DFT results

lone gold adatom on monolayer MoTe₂ | r2SCAN+rVV10 | nearest-neighbor Te distance at the saddle point of the minimum-barrier hop: 2.78 Å | Δz from the clean surface's topmost atom, at the saddle point of the hop with the lowest activation energy: 2.02 Å | atoms-in-molecules (AIM) charge at the saddle point of the minimum-barrier hop: -0.23 e | absolute Hirshfeld spin moment of the adatom at the saddle point of the easiest hop: 0.48 μB